{"formula": "SrCu2Se2(11-20) surface", "sg": "P-3m1, No. 164", "case": "8.2 Å thin film", "xc": "hybrid DFT (HSE06)", "mean nearest-neighbour distance [angstrom]": 2.544, "separation of the film's two opposite outermost atomic planes [angstrom]": 6.461, "separation of the closest pair of atoms [angstrom]": 2.380}
{"formula": "TaAu5", "sg": "C2/m", "case": "(100) surface, 6.0 Å film", "xc": "vdW-DF3-opt1", "remark": "doubtful: it includes the strain energy of another functional's geometry", "surface formation energy [J m⁻²]": 1.22}